Q: What does RPBE//r2SCAN+rVV10 give for diamond(100)(2×1) + 15.8 O/nm², adsorbed on the bare symmetric-dimer surface (1.01 nm² supercell) (remark: a rebuilt layer, which a real surface needn't reach; r2SCAN+rVV10 missed its lab check on level shifts; r2SCAN+rVV10's magnetism here may be an artefact)?
A: The vacuum level shift relative to the unmodified surface, referenced to the electrostatic potential deep in the slab is 2.77 eV.

Q: What does r2SCAN meta-GGA give for a Zn atom (neighbours O at 1.96, 1.97, 1.98 and 2.01 Å; nearest metal Zn at 2.89 Å; 5.02 Å from the defect) at an O vacancy (charge +1; the missing O was bonded to 2 In and 1 Ga; nearest metals Ga at 1.9 Å, In at 2.0 Å, In at 2.5 Å, Ga at 3.3 Å and In at 3.7 Å) in low-density non-crystalline InGaZnO4 (mass density 4.75 g/cm³) (remark: a learned potential made the glass; this form is never the stable one in HSE06)?
A: The l = 0 component of the spin population in the atom's PAW augmentation sphere is 0.003 electrons, the p spin population ρ_p inside the atom's PAW sphere is 0.003 electrons and the spin-up minus spin-down d occupation in the atom's PAW sphere is 0.002 electrons.

Task: estimate the r2SCAN+rVV10 result for α-cristobalite SiO2(101) with 4.9 Cl per nm² and adsorbed AlCl3 (non-dissociative adsorption, θ = 0.61 nm⁻²) (remark: not checked against measurements).
Answer: adsorption energy with respect to 1/2 Al2Cl6(g) 0.11 eV

Task: estimate the r2SCAN meta-GGA result for an O atom (bonded to 3 In and 1 Ga; 2.37 Å from the defect) at an O vacancy holding one H (charge +1; as H on metal; the missing O was bonded to 3 In and 1 Ga; nearest metals In at 2.0 Å, In at 2.2 Å, In at 2.3 Å, Ga at 2.9 Å and In at 3.7 Å) in a-InGaO (In:Ga = 3:1) (remark: such values missed their lab check; a learned potential made the glass).
Answer: C_Q (e²qQ/h) of ¹⁷O -2.25 MHz and asymmetry η_Q of the quadrupole coupling tensor 0.40

Task: estimate the PBEsol (partly with r2SCAN force constants) + T-matrix and Boltzmann transport result for a boron dopant on a gallium site (B_{Ga}) in ZB gallium arsenide (uncharged defects at 1E20/cm3, 300 K, relaxation-time approx.) (remark: the same calculation in r2SCAN missed its lab check).
Answer: cut-off frequency below which phonon modes account for 50% of the lattice heat conduction 1.4 THz and MFP at the 50% point of the phonon thermal conductivity accumulation function 260 nm

Q: What does RPBE on r2SCAN+rVV10 geometries give for single titanium adatom on suspended monolayer TiS2 (1T polytype) without defects (remark: the same calculation in r2SCAN+rVV10 missed its lab check)?
A: The −ΔE_ads at the most stable site, relative to the free atom is 5.33 eV and the relative energy of the permeation transition state (reference: isolated atom) is -3.59 eV.

Q: What does r2SCAN+rVV10 give for the band of the N-H stretch of hydrogen-bonded NH bonded to two Si (one mode per cell) at the reacting site after the step N-H* + SiMe3Cl → N-SiMe3* + HCl on β-Si3N4(0001) (NH2: 6.0 nm⁻², NH: 6.0 nm⁻²) (1.5 nm² surface cell) (remark: such values missed their lab check in r2SCAN+rVV10; the product may have lower forms; rough for a hydrogen-bonded group)?
A: The anharmonic wavenumber estimated from a Morse potential is 3076 1/cm.

Task: estimate the transition-state theory with Eckart tunneling on ωB97M-V//ωB97X-D3(BJ) result for the gas-phase oxidative addition Ir(MeCp) + CH4 → IrH(MeCp)(CH3) (remark: this method missed its lab check on rates; a lower saddle may exist; one step's saddle wasn't found in DFT; needs a change of spin, so may be far slower; overstated, as the saddle lies below the reactants; may be far slower at low pressure; strong spin-orbit coupling is left out).
Answer: common logarithm of the limiting high-pressure reaction probability per collision via the singlet route at 100 °C 0.0, common logarithm of the limiting high-pressure reaction probability per collision via the singlet route at 200 °C -0.1, common logarithm of the limiting high-pressure reaction probability per collision via the singlet route at 300 °C -0.5 and common logarithm of the limiting high-pressure reaction probability per collision via the singlet route at 400 °C -0.9